DFT results

CaY2Au3 (P4/mmm) by r²SCAN → cell parameter a 3.591 Å, c lattice constant 10.84 Å, theoretical density 9.610 g/cm^3, mean nearest-neighbour (NN) spacing 3.072 Å, mean separation ⟨d⟩ between gold and its 13 closest neighbors 3.285 Å